Q: What does r²SCAN give for MnCoNiGe (space group F-43m)?
A: The ΔEf is -0.29 eV per atom.

Task: estimate the HSE06 result for BaCrSn₂Cl₈ (space group P-1).
Answer: theoretical bandgap 3.16 eV

Task: estimate the r²SCAN+U result for V₂Si₂O₇ (space group P-1).
Answer: energy offset ΔE to the next same-spin valence band 0.17 eV

Task: estimate the r²SCAN+rVV10 result for C₁₄H₁₀O₄ (space group P2/c).
Answer: theoretical bandgap 2.57 eV

Task: estimate the r²SCAN result for La₃RuC₃ (space group Cmcm).
Answer: La 5d electron count per atom (filled states) 2.0, La 4f electron count per atom (filled states) 0.2, centroid of the occupied La 4f PDOS (EF = 0) -2.02 eV, Ru 4d electron count per atom (filled states) 6.9, centroid of the occupied Ru 4d PDOS (EF = 0) -3.63 eV and C 2p electron count per atom (filled states) 3.1

Q: What does r²SCAN+rVV10 give for UAsTe (space group P4/nmm)?
A: The CIE 1976 lightness is 65, the CIE a* is 2, the b* coordinate in CIELAB colour space is -3 and the chroma (C*ab) is 3.

Task: estimate the r²SCAN result for Ba₆In₅N (space group R-3c).
Answer: electric field gradient Vzz at Ba -7.16 ×10²¹ V/m², Ba quadrupolar asymmetry parameter ηQ 0.55, size of the Ba NMR quadrupolar coupling CQ 40.9 MHz, highest nuclear quadrupole resonance frequency of barium 21.4 MHz, electric field gradient Vzz at N 0.85 ×10²¹ V/m² and N quadrupolar asymmetry parameter ηQ 0.00

Task: estimate the r²SCAN result for Lu₆Si₄O₁₇ (space group P2/c).
Answer: electron effective mass m* 0.50 mₑ

Task: estimate the r²SCAN result for WCoP (space group P2₁/m).
Answer: shortest Co–P distance 2.15 angstrom and shortest W–P distance 2.32 angstrom

Task: estimate the r²SCAN result for Li₂PtIn (space group F-43m).
Answer: shortest Li–In distance 2.74 angstrom and shortest Li–Pt distance 2.74 angstrom

Task: estimate the r²SCAN result for CaPt₂Al (space group Pmmn).
Answer: G 28.0 GPa, elastic modulus 74.4 GPa, Poisson ratio (ν) 0.33, ρ 9.41 g/cm³, bulk modulus 69.6 GPa and elastic anisotropy (universal index) 1.3

Q: What does r²SCAN give for CaLaAgS₃ (space group Cmcm)?
A: The average volume per atom is 23.9 Å³ per atom.